First-principles data

r2SCAN predicts that TiSi2 (Fddd) (C54 structure, axes b < a < c, in compression along [100], other stresses relaxed) has a compressive load per unit instantaneous area at 0.8% axial shortening of 2.70 GPa, a compressive load per unit instantaneous area at 2% axial shortening of 7.10 GPa, a compressive load per unit instantaneous area at 4% axial shortening of 15.5 GPa, a compressive load per unit instantaneous area at 6% axial shortening of 25.3 GPa, a compressive load per unit instantaneous area at 8% axial shortening of 36.5 GPa and a compressive load per unit instantaneous area at 10% axial shortening of 49.0 GPa.
r2SCAN gives WC (P6̄m2) (WC prototype, [21̄1̄0] compression, all other stresses zero) a compressive load per unit instantaneous area at 0.8% axial shortening of 5.31 GPa, a compressive load per unit instantaneous area at 2% axial shortening of 13.9 GPa, a compressive load per unit instantaneous area at 4% axial shortening of 30.1 GPa, a compressive load per unit instantaneous area at 6% axial shortening of 48.5 GPa, a compressive load per unit instantaneous area at 8% axial shortening of 69.9 GPa and a compressive load per unit instantaneous area at 10% axial shortening of 94.5 GPa.
RPBE gives CdTe (F4̄3m) (compressive loading in the [110] direction, uniaxial stress state) (remark: past the first instability in r2SCAN) a compressive load per unit instantaneous area at 12% axial shortening of 5.12 GPa, a compressive load per unit instantaneous area at 14% axial shortening of 6.21 GPa, a compressive load per unit instantaneous area at 16% axial shortening of 7.46 GPa, a compressive load per unit instantaneous area at 18% axial shortening of 8.65 GPa, a compressive load per unit instantaneous area at 20% axial shortening of 9.97 GPa and a compressive load per unit instantaneous area at 22% axial shortening of 10.6 GPa.
RPBE predicts that GeTe (R3m) (polar rhombohedral structure, in compression along [0001], other stresses relaxed) has a compressive load per unit instantaneous area at 0.8% axial shortening of 0.15 GPa, a compressive load per unit instantaneous area at 2% axial shortening of 0.39 GPa, a compressive load per unit instantaneous area at 4% axial shortening of 0.89 GPa and a compressive load per unit instantaneous area at 6% axial shortening of 1.51 GPa.
r2SCAN predicts that AlAs (F-43m) (in compression along [111], other stresses relaxed) has a compressive load per unit instantaneous area at 0.8% axial shortening of 1.12 GPa, a compressive load per unit instantaneous area at 2% axial shortening of 2.82 GPa, a compressive load per unit instantaneous area at 4% axial shortening of 5.66 GPa, a compressive load per unit instantaneous area at 6% axial shortening of 8.49 GPa, a compressive load per unit instantaneous area at 8% axial shortening of 11.3 GPa and a compressive load per unit instantaneous area at 10% axial shortening of 14.0 GPa.